DFT (PBEsol) predicts that Pd2Pt6In (Imm2) has a volume of 15 Å³ per atom.